First-principles data

Calculations on a neutral O interstitial in KTaO3 (Pm-3m) (40-atom cell) with DFT (PBEsol) yield a largest shift of a host atom of 0.703 Å.

With hybrid DFT (HSE06), we obtain for La2Rh5B4 (#69) a density of states within about 0.4 eV of the Fermi level of 0.255 states/eV per atom.

Calculations on a (010)-oriented Sc3Rh surface (#62) (d_slab = 4.2 Å) with DFT (PBEsol) yield a density of states within about 0.2 eV of the Fermi level of 0.863 states/eV per atom.

With HSE12s+SOC, we obtain for NbMoO4 (I-4m2) a calculated band gap of 0.00 eV.

Calculations on a (11-20)-oriented In4P2AsSb surface (#156) (d_slab = 4.3 Å) with DFT (PBEsol) yield an ionization energy of 5.34 eV.

Calculations on substitutional manganese on the rhodium site (Mn_{Rh}) in YRhF6 (#148) (on 1 of 4 sublattice sites) with DFT (PBEsol) yield a calculated widest gap near the Fermi level of 0.897 eV and a calculated gap between filled and empty levels of 0.000 eV.

With DFT (PBEsol), we obtain for a neutral missing copper atom (v_{Cu}) in CuGeF6 (#2) (simulation box of 32 atoms) a net spin moment of the cell of 5 μB and a largest spin moment on one atom of 1.058 μB.

With hybrid DFT (HSE06), we obtain for the (11-20) surface of Y3C (R-3m) (5.3 Å film) a calculated band gap of 0.00 eV.

With DFT (r2SCAN), we obtain for substitutional aluminum on the germanium site (Al_{Ge}) (site 3 of 4) in SnGe4Si7 (#8) (on 1 of 12 sublattice sites) (remark: doubtful) a substitution energy of 0.46 eV.

With hybrid DFT (HSE06), we obtain for neutral oxygen in an interstitial position (O_{i}) in Cd5S2Se3 (#5) (simulation box of 40 atoms) a calculated widest gap near the Fermi level of 1.551 eV and a calculated gap between filled and empty levels of 1.551 eV.

With DFT (PBEsol), we obtain for a neutral zirconium-on-silicon antisite (Zr_{Si}) (site 4 of 4) in Zr3NbSi4C8 (#6) (32-atom cell, chemical potentials of the pure elements) a formation energy of 0.23 eV.

With DFT (PBEsol), we obtain for Ba3La6CoCu2 (#162) a density of states within about 0.4 eV of the Fermi level of 1.541 states/eV per atom and a highest zone-centre vibration of the computed cell of 145.6 cm⁻¹.

With hybrid DFT (HSE06), we obtain for a neutral missing molybdenum atom (v_{Mo}) (next to 6 C) in NbMo3C2N2 (#187) (32-atom cell, chemical potentials of the pure elements) (remark: doubtful: it includes the strain energy of another functional's geometry) a formation energy of 6.94 eV.

With DFT (LDA), we obtain for Te substituting for Sb in NaMgSb (P4/nmm) (1 in 16) (remark: doubtful: it includes the strain energy of another functional's geometry) a substitution energy of -0.16 eV.

Calculations on a neutral Pd-on-In antisite in Mg3Pd4In2 (P-3m1) (36-atom cell) with hybrid DFT (HSE06) yield a density of states within about 0.4 eV of the Fermi level of 0.300 states/eV per atom.

With OFR2, we obtain for a neutral zirconium-on-hafnium antisite (Zr_{Hf}) in HfZr3Sn2N2 (#156) (simulation box of 32 atoms) (remark: doubtful) a density of states within about 0.4 eV of the Fermi level of 0.477 states/eV per atom.

Calculations on a (11-20)-oriented SrCaNI surface (#166) (d_slab = 7.7 Å) with hybrid DFT (HSE06) yield a calculated smallest direct gap of 1.968 eV.

With TASK, we obtain for a (110)-oriented TiTaPtAl3 surface (#38) (d_slab = 8.2 Å) a work function of 3.94 eV.

Calculations on O substituting for N (site 2 of 6) in Zr4TiNbN6 (P3m1) (1 in 24) with DFT (r2SCAN) yield a lattice constant a of 3.181 Å, a mean distance from the doped site to its 6 nearest neighbours of 2.336 Å and a change in volume per atom of 0.070 %.

With hybrid DFT (HSE06), we obtain for SrCaIn2Al2Te5Se3 (#1) a mean distance from Se to its 2 nearest neighbours of 2.522 Å.

Calculations on a (11-20)-oriented HfZrNb2N4 surface (#156) (d_slab = 7.6 Å) with HSEsol (remark: doubtful: it includes the strain energy of another functional's geometry) yield a surface energy of 2.79 J/m2.

With r²SCAN+D3(BJ), we obtain for a neutral Ba vacancy (12-fold site) in Ba2SrMg (P4mm) (32-atom cell) a density of states within about 0.4 eV of the Fermi level of 1.280 states/eV per atom.

Calculations on a (010)-oriented Sr2LuBiO6 surface (#14) (d_slab = 5.9 Å) with DFT (r2SCAN) yield an ionization energy of 5.03 eV.

Calculations on the (100) surface of TiW3N4 (Imm2) (7.1 Å film) with r²SCAN+D3(BJ) yield a density of states within about 0.2 eV of the Fermi level of 0.459 states/eV per atom.